* hexagonal ZrBr$_3$ (space group P6$_3$/mcm, No. 193), neutral bromine vacancy (V$_\text{Br}$), 24-atom host supercell, Zr-rich regime: PBE+D3(BJ) defect formation enthalpy ΔH$_f$ 1.78 eV
* SnCuPF (space group P4/mmm), neutral Sn-on-Cu antisite, 32-atom cell, from the pure elements: PBE defect formation enthalpy ΔH$_f$ 0.49 eV
* monoclinic In$_2$GaAl$_2$As$_5$ (space group Cm, No. 8), neutral aluminum-on-arsenic antisite (Al$_\text{As}$) (next to 4 In), 30-atom supercell, referenced to the pure elements: MACE-MPA-0 (machine-learned potential) defect formation enthalpy ΔH$_f$ 1.60 eV
* orthorhombic Ga$_2$AlAs$_3$ (space group Imm2, No. 44), neutral gallium-on-aluminum antisite (Ga$_\text{Al}$), 30-atom supercell, referenced to the pure elements: PBE+D3 (remark: doubtful: it includes the strain energy of another functional's geometry) defect formation enthalpy ΔH$_f$ 0.27 eV
* hexagonal MoN (space group P6$_3$/mmc, No. 194), neutral molybdenum vacancy (V$_\text{Mo}$) (site 1 of 2), 32-atom host supercell, N-rich regime: PBE defect formation enthalpy ΔH$_f$ 0.19 eV
* triclinic InGa$_5$N$_6$ (space group P1, No. 1), neutral gallium vacancy (V$_\text{Ga}$) (site 4 of 5), 24-atom supercell, referenced to the pure elements: LDA (remark: doubtful: it includes the strain energy of another functional's geometry) defect formation enthalpy ΔH$_f$ 7.64 eV
* hexagonal NaSb$_3$F$_{10}$ (space group P6$_3$, No. 173), neutral fluorine vacancy (V$_\text{F}$) (site 2 of 4), 28-atom supercell, referenced to the pure elements: WC (remark: doubtful: it includes the strain energy of another functional's geometry) defect formation enthalpy ΔH$_f$ 4.64 eV
* Co2SiO4 (space group Fd-3m), neutral Si-on-Co antisite, 28-atom cell, from the pure elements: r2SCAN (remark: doubtful: it includes the strain energy of another functional's geometry) defect formation enthalpy ΔH$_f$ -2.10 eV